transition-state theory on rev-vdW-DF2//r2SCAN+rVV10 gives the reaction [C4H10O3P]H* + Ru(EtCp)2 → [C4H10O3P]Ru(EtCp)* + EtCpH (Ru(EtCp)2 = bis(ethylcyclopentadienyl)ruthenium) at a full inhibitor layer of butylphosphonic acid (bound by BuPO3H2 → PC4H10O3* + ½ H2; 5.4 per nm²), less one molecule per cell, on bare (110) face of tungsten (1.48 nm² cell, gas at 10 Pa) (remark: not checked against measurements; from a constrained structure, not a true saddle; the reference layer relaxed to a lower form; with estimated vibrations) a log10(k/s⁻¹) from the adsorbed state at 250 °C of -41.2. transition-state theory on rev-vdW-DF2//r2SCAN+rVV10 predicts that the reaction N-H* + Ru(tmm)(CO)3 → N-Ru(CO)3(tmm·H)* (Ru(tmm)(CO)3 = tricarbonyl(trimethylenemethane)ruthenium) at a full inhibitor layer of acetic acid (bound by AcOH + NH2* → C2H3O2* + NH3; 4.3 per nm²), less one molecule per cell, on amorphous Si3N4 film surface with NH2 and NH site densities of 4.3 and 4.3 nm⁻², respectively (1.16 nm² cell, gas at 10 Pa) (remark: not checked against measurements; from a constrained structure, not a true saddle; its edge-sharing tetrahedra may be unusually reactive; one patch of a glass that a learned potential made; the slab has a lower form; the true top may be higher; with estimated vibrations) has a log10(k/s⁻¹) from the adsorbed state at 250 °C of -0.9. transition-state theory on HSE06-D3(BJ)//r2SCAN+rVV10 gives the reaction EtSH → SEt* + H* (by S-H scission; EtSH = ethanethiol) on a-Al2O3 with an OH site density of 7.2 sites/nm² (1.11 nm² cell, gas at 10 Pa) (remark: r2SCAN+rVV10 missed its lab check on sticking probabilities; one patch of a glass that a learned potential made; the slab has a lower form; with estimated vibrations) a log10(k/s⁻¹) from the adsorbed state at 250 °C of 6.6. transition-state theory on ωB97M-V//r2SCAN+rVV10 predicts that the reaction O-H* + Ru(EtCp)2 → O-Ru(EtCp)* + EtCpH (Ru(EtCp)2 = bis(ethylcyclopentadienyl)ruthenium) at a full inhibitor layer of butyltrihydroxysilane (bound by Si(nBu)(OH)3 + H* → SiC4H11O2* + H2O; 2.8 per nm²) on a-SiO2 with an OH site density of 4.1 sites/nm² (1.45 nm² cell, gas at 10 Pa) (remark: not checked against measurements; from a constrained structure, not a true saddle; one patch of a glass that a learned potential made; the slab has a lower form; with estimated vibrations) has a log10(k/s⁻¹) from the adsorbed state at 250 °C of -20.3.